First-principles data

[revPBE] CoNiAl2 [Pmc2_1], (010) surface, 14.8 Å thick: mean density of states in a window of roughly ±0.2 eV centred on E_F = 0.586 states/eV per atom
[DFT-LDA] TiAs2 [Pnnm], (010) surface, 16.4 Å thick: mean density of states in a window of roughly ±0.2 eV centred on E_F = 0.491 states/eV per atom